Calculated properties

## monoclinic HfO2 in P21/c, S on O's site next to Sr on Hf's site, charge -2, on the O site with 3 Hf at 2.04 to 2.14 Å
r²SCAN results
Bader charge of O (mean over 3 atoms 3.5 Å from the defect's centre): -1.35 e
Bader charge of O (one atom 3.6 Å from the defect's centre): -1.35 e
Bader charge of O (one atom 3.8 Å from the defect's centre): -1.35 e
Bader charge of O (one atom 3.9 Å from the defect's centre): -1.30 e
Bader charge of Hf (one atom 4.0 Å from the defect's centre): 2.62 e

## α-cristobalite SiO₂ (101) with silanol number αOH = 4.9 nm⁻² (single silanols), surface O atom (bonded to Si, and to Cu of the adsorbate; 0.4 Å below the adsorbate-free surface's top heavy atom) beside the adsorbed product of the step O-H* + Cu(dmap)2 → O-Cu(dmap)* + Hdmap (dmap = 1-dimethylamino-2-propoxo), coverage 0.61 per nm²
r²SCAN on r²SCAN+rVV10 geometries results
remark: the product may have lower forms
Bader charge of O (ground state): -1.46 e
Bader charge of O (with the core hole, counting its charge): -0.84 e

## β-Ga₂O₃ (010) surface without adsorbates, O atom (bonded to H and C; donating an H bond to O) of intact adsorbed acetylacetone (enol), coverage 0.73 per nm²
r²SCAN on r²SCAN+rVV10 geometries results
remark: the surface is metastable, as it has a lower form; at best metastable, as a reacted form is lower; a bond of the surface opens
Bader charge of O (ground state): -1.21 e
Bader charge of O (with the core hole, counting its charge): -0.78 e
adsorbate's gain of Bader electrons with the core hole (which overstates the charge transfer): 0.26

## alpha-Al₂O₃ in No. 167, (Ga_Al + Y_Al) complex, charge 0
r²SCAN results
Bader charge of O (mean over 3 atoms 1.6 Å from the defect's centre): -1.56 e
Bader charge of O (mean over 6 atoms 2.9 Å from the defect's centre): -1.59 e
Bader charge of Al (mean over 5 atoms 2.9 Å from the defect's centre): 2.52 e
Bader charge of O (mean over 2 atoms 4.6 Å from the defect's centre): -1.68 e